Simulation summary

Calculations on the (101) face of tetragonal CaCuN (P4₂/mmc) with DFT (r2SCAN) yield a workfunction of 2.41 eV. Calculations on triclinic Ag₁₀Si₄O₁₃ (P-1) with DFT (r2SCAN) yield a ΔEf of -1.41 eV per atom. Calculations on trigonal Sc₅Zr₅N₄ (P-3m1) with DFT (r2SCAN) yield a rigidity modulus of 63 GPa and an elastic modulus of 161 GPa. With optB86b-vdW, we obtain for trigonal InSbSe (P3m1) a volume per atom of 31.1 Å^3/atom. With DFT (r2SCAN), we obtain for hexagonal MgIn₂N₂ (P6₃/mmc) a ΔEf of -0.36 eV per atom. With r²SCAN+rVV10, we obtain for SrCa2Pb4S7 (C2/m) a magnetic moment of 0.00 μB/atom. Calculations on GdNi3 (P63/mmc) with DFT (r2SCAN) yield a ΔEf of -0.32 eV per atom. Calculations on monoclinic Y₄Sb₃O (C2/m) with DFT (r2SCAN) yield a rigidity modulus of 32 GPa and an elastic modulus of 79 GPa. With DFT (r2SCAN), we obtain for orthorhombic Sr₄Ti₄O₁₁ (Amm2) a volume per atom of 12.6 Å^3/atom. Calculations on triclinic Na₃CuNb₄O₁₂ (P-1) with hybrid DFT (HSE06) yield a calculated lowest direct bandgap of 2.92 eV. With r²SCAN+rVV10, we obtain for Cd(OH)F (P63mc) a splitting between the lowest and next conduction bands at the conduction band minimum of 2.61 eV, a minimum splitting between the top two valence bands near the VBM of 0.00 eV, a minimum eigenvalue of the hole effective-mass tensor of 1.98 m₀, an effective hole mass mh* along the direction of largest mass of 7.85 m₀, an abs(Ev↑ − Ev↓) of 0.00 eV and an energy separation between the highest and second-highest valence bands at the VBM k-point of 0.00 eV. Calculations on cubic Ti₃Re₄Si (Im-3m) with DFT (r2SCAN) yield a rigidity modulus of 92 GPa and an elastic modulus of 247 GPa. With DFT (r2SCAN), we obtain for tetragonal CoNi₂Os₂Pt₄ (I4/mmm) (remark: the magnetic order is undecided) a magnetic moment of 0.55 μB/atom. Calculations on tetragonal La₅Pt₁₄B₆ (P4/mmm) with DFT (r2SCAN) yield a density ρ of 13.81 g cm⁻³, a cohesive energy of 6.28 eV per atom and a DOS(EF) of 0.435 per eV per atom. With DFT (r2SCAN), we obtain for hexagonal LiTaO₂ (P6₃/mmc) a density ρ of 9.64 g cm⁻³, a ΔE vs. competing phases of -28 meV per atom and a cohesive energy of 6.36 eV per atom. Calculations on Na2CaRu4P4 (I4/mmm) with DFT (r2SCAN) yield a magnetic moment of 0.00 μB/atom.